Simulation summary

With PBEsol, we obtain for Ga5AuTe8 (space group P-42m, tetragonal) an enthalpy of formation of -0.25 eV atom⁻¹. Calculations on the (100) surface plane of Al5NP3As (space group Imm2, orthorhombic) (7.5 Å thick) with HSE06 yield an ionization potential (IP) of 5.67 eV. With MS1, we obtain for the (001) surface plane of Mo2Nb6Ta (space group C2/m, monoclinic) (9.2 Å thick) a density of states within about 0.2 eV of the Fermi energy of 1.039 states/eV per atom. With r²SCAN+D3(BJ)-ATM, we obtain for a neutral missing indium atom (VIn) (site 1 of 6) in GaIn6P4As3 (space group P1, triclinic) (28-atom supercell, elemental reference states) (remark: doubtful: it includes the strain energy of another functional's geometry) a ΔEf of 3.93 eV. With HSEsol, we obtain for the (001) surface plane of ordered BaSe0.5Te0.5 (space group Pmmn, orthorhombic) (9.6 Å thick) a calculated smallest valence-to-conduction band gap at the same k-point of 2.392 eV. Calculations on the (001) surface plane of iron disilicide (space group P4/mmm, tetragonal) (15.3 Å thick) with HSE06 yield a density of states within about 0.2 eV of the Fermi energy of 0.266 states/eV per atom. With v2-sregTM, we obtain for a (10-10) film of HfZr2C3 (about 11 Å thick ({211} on the underlying cubic axes)) a calculated bandgap of 0.00 eV. Calculations on a (100) film of YZrAs (about 8 Å thick (on the ordered crystal's own axes), with Dy for the outermost Y) with PBEsol yield a mean NN distance of 2.838 Å, a vertical height h between the lowest and highest atoms of 6.316 Å and a nearest-neighbor distance between a substituted site and the rest of the film of 2.937 Å. Calculations on Al5Ga2P4Sb3 (space group R3m, rhombohedral) with MACE-MPA-0 (machine-learned potential) yield an arithmetic mean of the Voigt and Reuss shear moduli of 30.70 GPa, an isotropic Young's modulus in the Voigt–Reuss–Hill (VRH) scheme of 80.37 GPa, an elastic stiffness coefficient c11 of 114.0 GPa, an elastic stiffness coefficient c12 of 47.08 GPa, an elastic stiffness coefficient c13 of 44.57 GPa and an elastic stiffness coefficient c33 of 131.9 GPa. With r²SCAN+SOC, we obtain for a neutral missing indium atom (VIn) (site 1 of 2) in Ga3In2BAs6 (space group Pmm2, orthorhombic) (24-atom supercell, elemental reference states) (remark: doubtful: it includes the strain energy of another functional's geometry) a ΔEf of 2.79 eV. Calculations on Sn6AuNi (space group C2/m, monoclinic) with HSE06 (remark: doubtful: it includes the strain energy of another functional's geometry) yield an enthalpy of formation of -0.03 eV atom⁻¹. With r²SCAN, we obtain for MoMnP2 (space group P63/mmc, hexagonal) (remark: doubtful) an elastic stiffness coefficient c44 of 168.4 GPa, an isotropic Poisson ratio (VRH) of 0.203, an isotropic aggregate VP of 6.834 km s⁻¹, a polycrystalline transverse sound velocity of 4.173 km s⁻¹ and a θD from elastic constants of 571.8 K.